Within DFT (PBEsol), ordered PtIn0.5Ga1.5 (space group #224) is found to have an alloy formation enthalpy from the Fm-3m parent compounds PtIn2 and PtGa2 of 45.52 meV per atom.

PtInGa (space group #216) was studied in WC (remark: doubtful: it includes the strain energy of another functional's geometry), where its alloy formation enthalpy from the Fm-3m parent compounds PtIn2 and PtGa2 equals 53.57 meV per atom.